{"formula": "gas-phase abstraction reaction between Ir(Me-amd)(CO)₂ and oxygen atoms producing Ir(CH₃NC(CH₂)NCH₃)(CO)₂ plus OH", "case": "Me-amd: N,N'-dimethylacetamidinate", "xc": "ωB97X-D3(BJ)", "298 K reaction entropy at 1 bar [J/(mol K)]": 20.3, "vibrational zero-point term in ΔrH [kJ mol⁻¹]": -13.4}